Calculations on monoclinic Ge2N8Si3Sn (space group Pm) with DFT (PBEsol) yield a bulk modulus B_0 of 157 GPa.
Calculations on tetragonal AsB4PSb2 (space group P-42m) with PET-MAD-S 1.6 (machine-learned potential) yield a bulk modulus B_0 of 126 GPa.
With PBEsol+D3(BJ), we obtain for Be3CdS2Te2 (space group R3m) a directional harmonic mean hole mass ⟨1/m_h*⟩⁻¹ of 0.350 m_0.
With rev-vdW-DF2, we obtain for SnPd4Te5Se5 (space group P3m1) (-2.25% uniaxial strain along [1-100], other dimensions held) a density of states within about 0.4 eV of the Fermi energy of 0.489 states/eV per atom, a strain energy per atom of 4.387 meV per atom and a uniaxial tensile stress (negative in compression) of -2.608 GPa.
Calculations on rhombohedral C2GeSi (space group R3m) (+0.5% biaxial strain in the (11-20) plane) with PBE0@PBE yield a theoretical E_g (direct) of 4.274 eV.
Calculations on a sheet of MoS4W with DFT (PBEsol) yield an E_f of -0.76 eV atom⁻¹.
With LCBOP (force field), we obtain for a sheet of C (+1.2% biaxial strain in its plane) a strain energy per atom of 9.075 meV per atom and a mean normal membrane stress (tension positive) of 4.463 N/m.
Calculations on TiAl (space group P4/nmm) (+3% uniaxial strain along [110], other dimensions held) with DFT (PBEsol) (remark: doubtful) yield a strain energy per atom of 5.907 meV per atom.
Calculations on orthorhombic Br2Cl3Rb5 (space group Immm) (+0.5% biaxial strain in the (001) plane) with HSE06@PBE yield a theoretical E_g (direct) of 5.680 eV.
With DFT (PBEsol), we obtain for alpha-BeO (+1% biaxial strain in the (0001) plane) (remark: without LO-TO splitting) a maximum zone-center phonon frequency (no LO-TO splitting) of 859 1/cm. Measurements on unstrained BeO (bromellite, P63mc) find a highest zone-centre phonon of 1097 cm⁻¹ (Raman).
Calculations on a sheet of Pt2Se6V with vdW-DF-cx yield an E_f of -0.28 eV atom⁻¹.
Calculations on monoclinic AlAs2Ga2P (space group Pm) (-2% biaxial strain in the (001) plane) with r2SCAN meta-GGA yield a theoretical bandgap of 1.43 eV.